Crystal; Space group; System; Theory; Result
LaInSiGe; No. 156; -; r2SCAN; "density 6.017 g/cc; average distance from each atom to its closest neighbor 2.764 angstrom; a 4.384 angstrom; lattice parameter c 11.75 angstrom; average bond length from Si to its 3 closest atoms 2.594 angstrom; average bond length from Ge to its 3 closest atoms 2.612 angstrom"
Mg₄PtAu₃Sb₄; No. 215; -; r2SCAN; "density 8.608 g/cc; average distance from each atom to its closest neighbor 2.746 angstrom; a 6.418 angstrom; average bond length from Pt to its 8 closest atoms 2.730 angstrom; average bond length from Au to its 8 closest atoms 2.795 angstrom"
SrIn₂I₄; No. 12; at a pressure of 4 GPa; r2SCAN; "density 5.615 g/cc; average distance from each atom to its closest neighbor 3.180 angstrom; minimum distance from In to its nearest neighbors 3.135 angstrom; d_max from In to its first coordination shell 3.691 angstrom; volume strain ε_V -21.48 %"
YPdGa₂; No. 166; -; r2SCAN; "density 7.190 g/cc; average distance from each atom to its closest neighbor 2.663 angstrom; a 4.222 angstrom; lattice parameter c 15.03 angstrom; Ga-site bond length averaged over the 3 nearest neighbours 2.547 angstrom"
LiInAs; P-3m1; -; r2SCAN; "density 4.770 g/cc; average distance from each atom to its closest neighbor 2.657 angstrom; a 4.209 angstrom; lattice parameter c 8.925 angstrom; As-site bond length averaged over the 7 nearest neighbours 2.674 angstrom"
Rb₂PbCd₂S₄; No. 12; -; HSE06; "density 4.658 g/cc; average distance from each atom to its closest neighbor 2.772 angstrom; a 16.27 angstrom; b 4.262 angstrom; lattice parameter c 7.968 angstrom; β (conventional cell) 109.3 degrees"
NbV2; Fd-3m; -; r2SCAN; "density 7.151 g/cc; average distance from each atom to its closest neighbor 2.664 angstrom; a 7.126 angstrom; Nb-site bond length averaged over the 16 nearest neighbours 2.987 angstrom"
HfSSe; No. 156; -; r²SCAN+D3(BJ); "density 6.756 g/cc; average distance from each atom to its closest neighbor 2.612 angstrom; a 3.588 angstrom; lattice parameter c 25.52 angstrom; Hf-site bond length averaged over the 6 nearest neighbours 2.623 angstrom"